First-principles data

| formula | space group | system | method | result |
|---|---|---|---|---|
| BiSbTe3 | P2/m, #10 | - | HSE06@PBE | theoretical min. direct gap 0.458 eV |
| Ti2SiO6 | C2, #5 | - | MACE-MPA-0 (machine-learned potential) | V/N 17.3 Å³ per atom |
| CdHgZn2SeS3 | Pm, #6 | - | LDA | formation energy per atom -0.61 eV/atom |
| Cu3AsSe4 | I-42m, #121 | Zn dopant on a Cu site (Zn_Cu) (site 1 of 2), 1 out of 12 | PBEsol | substitution energy -0.59 eV |